Simulation summary

Within rev-vdW-DF2, Ni(EtCp)2 adsorbed on Al/Ni-terminated NiAl(110) precovered with 21.9 Ni per nm² (slab cell with a surface area of 1.64 nm²) (remark: the program warned about an electronic state) is found to have a shortest bond from adsorbate C to surface Ni of 2.02 Å, a longest C-C bond length within the adsorbate of 1.53 Å and a longest Ni-C bond length within the adsorbate of 2.25 Å.